When ClI3In4 (P3m1) is calculated with MACE-MPA-0+D3(BJ) (machine-learned potential), the ΔE_f is -0.7 eV per atom.
When N4Nb2TaZr (R3m) is calculated with GGA-PBE, the ΔE_f is -1.2 eV per atom.
When GeIrNi (Pmn2_1) is calculated with GGA-PBE (remark: doubtful: it includes the strain energy of another functional's geometry), the ΔE_f is -0.2 eV per atom.
When GaAlP2 (Ima2) is calculated with PET-MAD-S 1.6 (machine-learned potential), the ΔE_f is -0.6 eV per atom.
We ran LDA on PtSi4Ti2W (Pm) (remark: doubtful: it includes the strain energy of another functional's geometry) and found that its ΔE_f is -0.5 eV per atom.
When GeHf2Sn (R3m) is calculated with PET-OMat-S (machine-learned potential), the ΔE_f is -0.2 eV per atom.
We ran rSCAN on Cr2MoN4Zr (P3m1) (remark: not the ground state; doubtful: it includes the strain energy of another functional's geometry) and found that its ΔE_f is -0.8 eV per atom.
We ran PET-OMat-S (machine-learned potential) on Nb3VCN3 (Pmm2) and found that its ΔE_f is -0.8 eV per atom.
When MgNb2 (P6_3/mmc) is calculated with GGA-PBEsol, the ΔE_f is 0.4 eV per atom.
When TiSn3S7Te (R3m) is calculated with r²SCAN (remark: doubtful: it includes the strain energy of another functional's geometry), the ΔE_f is -0.6 eV per atom.
We ran rev-vdW-DF2 on MnPS3 (C2/m) and found that its ΔE_f is -0.5 eV per atom.
We ran RPBE on MgSi3 (P-6m2) and found that its ΔE_f is 0.4 eV per atom.
When CdNi2O4 (I41/amd) is calculated with PBE+U, the ΔE_f is -1.1 eV per atom.
When CrSe3Th (Cmcm) is calculated with r²SCAN (remark: doubtful: it includes the strain energy of another functional's geometry), the ΔE_f is -1.4 eV per atom.
We ran TPSS on GePt4Si3 (R3m) (remark: doubtful: it includes the strain energy of another functional's geometry) and found that its ΔE_f is -0.5 eV per atom.
When O6SnSrTi2 (Amm2) is calculated with MACE-MPA-0 (machine-learned potential), the ΔE_f is -2.9 eV per atom.